Calculations on SnAlMn (Cmcm) with r2SCAN yield a formation energy per atom of -0.03 eV per atom.
With r2SCAN, we obtain for FeCoSr4N4 (Amm2) a formation energy per atom of -0.66 eV per atom.
Calculations on SnAl3Ru4Fe4Ta4 (P-43m) with r2SCAN yield a formation energy per atom of -0.41 eV per atom.
Calculations on PtSi2O6 (P42/mnm) with r2SCAN yield a formation energy per atom of -2.08 eV per atom.
With r2SCAN, we obtain for RhCrV4 (P3m1) a formation energy per atom of -0.20 eV per atom.
Calculations on Mo2S5 (P1) with r2SCAN+rVV10 yield a formation energy per atom of -0.84 eV per atom.
With r2SCAN+rVV10, we obtain for SnBiF5 (P21) a formation energy per atom of -2.53 eV per atom.
With r2SCAN, we obtain for Be5ZnN4 (R3m) a formation energy per atom of -0.96 eV per atom.
With r2SCAN, we obtain for PtAu2MoO6 (P2/c) a formation energy per atom of -0.97 eV per atom.
With r2SCAN, we obtain for Ga3C (C2) a formation energy per atom of 0.12 eV per atom.
With r2SCAN, we obtain for HfSb (P213) a formation energy per atom of -0.61 eV per atom.
With r2SCAN, we obtain for SrCa2In2N4 (Cm) a formation energy per atom of -0.62 eV per atom.
With r2SCAN, we obtain for Ti3Zn2O8 (Cmce) a formation energy per atom of -2.71 eV per atom.
Calculations on La3NbS5 (P63/mcm) with r2SCAN+rVV10 yield a formation energy per atom of -2.13 eV per atom.
With r2SCAN, we obtain for WBa2PN5 (P21/m) a formation energy per atom of -1.00 eV per atom.
With r2SCAN+rVV10, we obtain for AlIn2AsP2 (P21) a formation energy per atom of -0.46 eV per atom.
Calculations on TaAlNiO6 (P6322) with r2SCAN+U yield a formation energy per atom of -2.30 eV per atom.
With r2SCAN, we obtain for Ag2Ti3Ge3 (C2/m) a formation energy per atom of -0.44 eV per atom.
Calculations on NiCoGeO4 (Imma) with r2SCAN+U yield a formation energy per atom of -1.58 eV per atom.
With r2SCAN, we obtain for BeCdO2 (Pca21) (no spin) a formation energy per atom of -2.08 eV per atom.
Calculations on IrRu2O6 (P21/c) with r2SCAN yield a formation energy per atom of -1.11 eV per atom.
With r2SCAN, we obtain for Mn4BiAs2 (P63/mmc) a formation energy per atom of -0.28 eV per atom.
Calculations on Cr2Mo2Te5 (P-1) with r2SCAN+rVV10 yield a formation energy per atom of -0.34 eV per atom.
Calculations on Ir3Co8FeB4 (Pm) with r2SCAN yield a formation energy per atom of -0.14 eV per atom.